Computed values

Compound	Symmetry	System	Method	Result
MoSi2-type Au2Al	I4/mmm	(100) surface, 11.7 Å film	MVS	work function 4.49 eV
BaPd5Au7	Imm2	-	DFT-PBEsol	bulk modulus 136 GPa